Calculated properties

Compound  Space group  Theory  Remark  Compression modulus [GPa]  expt.
orthorhombic B$_{3}$N$_{2}$P  C222, no. 21  PET-MAD-S 1.6 (machine-learned potential)  -  261  -
tetragonal Nb$_{8}$CuAg$_{3}$  I4mm, no. 107  r2SCAN  -  163  -
trigonal TiMo$_{3}$Si$_{2}$C$_{6}$  P3m1, no. 156  PBEsol  -  217  -
MgCd3TeS2Se  Pm  PET-MAD-S 1.6 (machine-learned potential)  -  50  -
cubic WMoPtAl  F$\bar{4}$3m, no. 216  HSE06  -  247  -
monoclinic Hf$_{2}$Zr$_{4}$B$_{3}$C  C2, no. 5  PET-OMAD-S (machine-learned potential)  -  121  -
tetragonal CaAg$_{2}$SiS$_{4}$  I$\bar{4}$2m, no. 121  PET-OMAD-S (machine-learned potential)  -  53  -
orthorhombic NbRu$_{3}$RhAl$_{3}$  Amm2, no. 38  MACE-MPA-0 (machine-learned potential)  -  230  -
trigonal AlAsSiSe  P3m1, no. 156  LDA  -  33  -
trigonal Sc$_{2}$Tl$_{2}$SSe$_{3}$  P3m1, no. 156  PBEsol  -  51  -
monoclinic Sn$_{3}$GeSe$_{8}$  P2/m, no. 10  r²SCAN+rVV10  -  34  -
K3H2F  Immm  SG4  -  18  -
orthorhombic YTeF  Cmcm, no. 63  PBEsol  -  48  -
monoclinic K$_{2}$YBiTe$_{4}$  P2/m, no. 10  PBEsol  -  29  -
tetragonal Ta$_{2}$NbC$_{2}$Si  I4mm, no. 107  PBEsol  -  213  -
MoAgNi2  I4/mmm  PBEsol  -  221  -
Sr2Ga2Al2TeS7  Cm  PBEsol  -  36  -
orthorhombic CaCuGa$_{2}$Si  Imm2, no. 44  PBEsol  -  80  -
HgTe  F-43m  PBEsol  -  42  bulk modulus = 43 GPa (zincblende)
rhombohedral Ga$_{2}$ZnGeO$_{6}$  R3, no. 146  PBEsol  -  205  -
tetragonal LuMnNO  P4/mmm, no. 123  PBEsol  not the ground state  163  -
monoclinic MnRuAs$_{4}$  P2/m, no. 10  MACE-MPA-0 (machine-learned potential)  -  90  -
tetragonal AgCuZn$_{2}$  P4/mmm, no. 123  PBEsol  -  125  -
hexagonal LuHBr$_{2}$  P6$_{3}$/mmc, no. 194  rVV10  -  33  -
SrNiCuSi  R3m  PBEsol  -  78  -
orthorhombic Sc$_{3}$Hf$_{2}$AlRh$_{6}$  Immm, no. 71  SevenNet-l3i5 (machine-learned potential)  doubtful: it relaxed to a cell whose proportions differ from the given one's by over 8%  161  -
monoclinic Li$_{2}$TlInI$_{4}$  P2/m, no. 10  PBEsol  -  20  -
orthorhombic Pd$_{3}$Pt$_{3}$Cu$_{2}$  Immm, no. 71  PET-OMat-S (machine-learned potential)  -  187  -
tetragonal MoIr$_{5}$Al$_{4}$  P4/mmm, no. 123  PET-OMAD-S (machine-learned potential)  -  246  -
rhombohedral RbTlO  R3m, no. 160  LDA  -  34  -
Ni5Al3  Cmmm  PET-OMAD-S (machine-learned potential)  -  172  -
PtAl4  I4/mmm  r2SCAN  -  121  -